Computed values

Task: estimate the PBEsol ΔSCF on HSE06 geometries result for a Si atom (bonded to 4 O at 1.58 to 1.74 Å; 2.3 Å from the defect's centre; 2.4 Å into the amorphous SiO2 from the interface) at interstitial H (charge +1; 1.3 Å into the amorphous SiO2 from the interface) in a stack of SiO2 on Si(110) (remark: atoms' shifts narrowly missed their lab check; one small model of the interface; the frozen core made Si's shifts 12% too large in test molecules).
Answer: Si 2p BE shift vs. the same atom without the defect 1.16 eV, initial-state term of ΔE_B(Si 2p) relative to the same atom in the defect-free model 1.18 eV and final-state component of the Si 2p CLS vs. the same atom in the defect-free cell -0.02 eV

Task: estimate the ωB97X-D3(BJ) result for gaseous IrCp(CO)2⁻ (doublet, anion of: dicarbonyl(cyclopentadienyl)iridium).
Answer: min. Ir-C distance (centre to ligand) 1.822 Å, longest Ir(center)–C(ligand) distance 2.713 Å, angle subtended at Ir by two C atoms 98 degrees, smallest C–Ir–Cp(centroid) angle 128 degrees and ∠(C–Ir–Cp)_max 134 degrees

Q: What does LC-ωPBE-D3(BJ)/SMD//B3LYP-D4 with no outer waters and a literature proton hydration energy give for the aqueous equilibrium [Ni(C2H7O7P2)(H2O)5]⁺ ⇌ [Ni(C2H6O7P2)(H2O)4] + H2O + H⁺ (ligand, in any protonation state: 1-hydroxyethane-1,1-diphosphonate) (remark: the same calculation in ωB97M-V/SMD missed its lab check; the method's mean absolute error on like measurements is 4.1 log units)?
A: The dissociation constant (pKa, 25 °C) is -3.8.

Q: What does r2SCAN+rVV10 give for Zn and Hf co-doped wurtzite GaN (12.5% and 12.5% of cation sites, respectively) (σ = 0, single SQS configuration, Ga36Zn6Hf6N48) (remark: not checked against measurements)?
A: The unit-cell edge length a is 3.242 Å and the c-axis lattice constant is 5.198 Å.

Task: estimate the PBE0-D3(BJ)//ωB97X-D3(BJ) result for gas-phase SnCl4 fragmenting into SnCl3 and atomic chlorine (remark: not checked against measurements).
Answer: 0 K bond dissociation energy 3.48 eV

Q: What does RPBE//rev-vdW-DF2 give for CH3CHO adsorbed on Si-terminated IrSi(011) (axes b < a < c) (remark: the same calculation in rev-vdW-DF2 missed its lab check)?
A: The E_ads (negative if bound) is -0.79 eV and the E_f [CH4(g)/H2O(g)/H2(g) reference] is 1.91 eV.

Task: estimate the r2SCAN+rVV10 result for a reorganized amorphous Si3N4 surface with NH2 and NH terminations after HF adsorption to a coverage of 0.9 nm⁻² (surface area of 1.16 nm² per cell) (remark: a rebuilt layer, which a real surface needn't reach; one patch of a glass that a learned potential made).
Answer: Q_Bader (mean, before modification) of surface Si that ends up bonded to 1 added F 3.19 e, final-state mean Bader charge of surface silicon bonded to 1 added F 3.25 e, mean Si–N back-bond length before modification, for back bonds that stay intact, surface Si bonded to 1 of the added F 1.744 Å and final mean length of surviving Si–N back bonds at surface Si coordinated by 1 added F 1.733 Å

Task: estimate the B2GP-PLYP-D3(BJ)//ωB97X-D3(BJ) result for gaseous ZnCpEt (name: (cyclopentadienyl)(ethyl)zinc) (remark: not checked against measurements).
Answer: IE_v 8.59 eV and adiabatic ionization potential with rearrangement of the cation 8.11 eV

Q: What does transition-state theory on rev-vdW-DF2//r2SCAN+rVV10 give for the reaction [CHO2]* + HfCl4 → Cl* + [CHO2]HfCl3* at a full inhibitor layer of HCOOH (bound by HCOOH → CHO2* + ½ H2; 6.7 per nm²) on bare Cu(111) surface (10 Pa gas pressure, 1.48 nm² cell) (remark: not checked against measurements; the product can fall back, so it assumes a further step that takes 1 s; with estimated vibrations)?
A: The base-10 logarithm of the per-site net rate in s⁻¹ at 150 °C, assuming no competing reactions is 4.1, the base-10 logarithm of the per-site net rate in s⁻¹ at 250 °C, assuming no competing reactions is 3.8 and the base-10 logarithm of the per-site net rate in s⁻¹ at 350 °C, assuming no competing reactions is 2.0.

Task: estimate the CCSD(T)//ωB97X-D3(BJ) result for dissociative electron attachment to gas-phase ZrF(NH2) producing ZrF⁻ and NH2 (remark: not checked against measurements; a ground state's spin is unsure).
Answer: thermodynamic energy threshold E_thr at 0 K 3.36 eV

Task: estimate the HSE06 on r2SCAN+rVV10 geometries result for wurtzite AlN with charge-compensating vacancies on 4.17% of cation sites and 4.17% of N sites (stress: 0, cell: Al46N46, polarization reversal path: lowest found without constraints, formula units switched: 48).
Answer: calculated band gap E_g (at the transition state) 3.5 eV

Task: estimate the scalar-relativistic r2SCAN result for a pair of neutral Mn and Re atoms in vacuum (lowest-lying state found, unrestricted orbitals).
Answer: difference between the numbers of majority- and minority-spin electrons at 1.3 Å 2, difference between the numbers of majority- and minority-spin electrons at 1.4 Å 2, difference between the numbers of majority- and minority-spin electrons at 1.5 Å 2 and difference between the numbers of majority- and minority-spin electrons at 1.6 Å 2

Q: What does transition-state theory on r2SCAN+rVV10 give for the reaction O-H* + RuO4 → O-RuO3(OH)* at a full inhibitor layer of butyltrihydroxysilane (bound by Si(nBu)(OH)3 + H* → SiC4H11O2* + H2O; 2.8 per nm²) on a-SiO2 slab with 4.1 surface OH per nm² (10 Pa gas pressure, 1.45 nm² cell) (remark: not checked against measurements; one patch of a glass that a learned potential made; the product can fall back, so it assumes a further step that takes 1 s; the slab has a lower form; with estimated vibrations)?
A: The base-10 logarithm of the per-site net rate in s⁻¹ at 150 °C, assuming no competing reactions is -22.2, the base-10 logarithm of the per-site net rate in s⁻¹ at 250 °C, assuming no competing reactions is -20.3 and the base-10 logarithm of the per-site net rate in s⁻¹ at 350 °C, assuming no competing reactions is -19.0.

Q: What does r2SCAN-D4//ωB97X-D3(BJ) give for the gas-phase dissociation MoO2Cl2(OMe2) → MoO2Cl(OMe2) + Cl (remark: not checked against measurements)?
A: The 0 K bond dissociation energy is 3.75 eV.

Q: What does RPBE give for Mn at a substitutional site (MnFe) in bcc Fe (remark: this method missed its lab check)?
A: The hydrostatic strain-induced shift in formation energy at ΔV/V = -1.5% is 60 meV, the hydrostatic strain-induced shift in formation energy at ΔV/V = +1.5% is -67 meV, the formation energy shift under -2% in-plane biaxial strain on (110) is 98 meV, the formation energy shift under +2% in-plane biaxial strain on (110) is -88 meV, the ΔE_f at -1% strain under uniaxial stress along [100] is 12 meV and the ΔE_f at +1% strain under uniaxial stress along [100] is -13 meV.

Task: estimate the r2SCAN+rVV10 result for the reaction P-O + HF → P-F + H-O of one molecule with one P-O bond in BPSG dielectric containing three boron and two phosphorus atoms per 14 silicon atoms (represented by Si28B6P4O75) (for one 1.57 Å bond taken as typical, with O (linking 1 P and 1 Si at 134°) displaced from the attacked P (4-fold coordinated by O)) (remark: barely checked against measurements; the glass is a bond-switching model; other bonds change too; probably about 0.2 eV too low, to judge by coupled cluster on molecules; the highest of 2 saddles; the H passes by way of another atom; a higher saddle may lie on the way).
Answer: transition state energy E_TS (referenced to the free gas and pristine glass) 0.86 eV and E_a (from the molecule's lowest state next to the bond) 1.52 eV